Simulation summary

At the HSE06-D3(BJ)//r2SCAN+rVV10 level, the etch step (*O)3SiF + HF(g) + H2O(g) → (*O)2SiF2 + *OH + H2O(g) (HF breaking the Si-O back bond, with H2O as the proton's relay; once the site has reacted with 1 HF) on bare α-quartz SiO2(0001), closed by siloxane bridges (1.44 nm² cell) (remark: not checked against measurements; a better way to the gas may need less) shows a desorption energy of the gaseous product of 0.48 eV.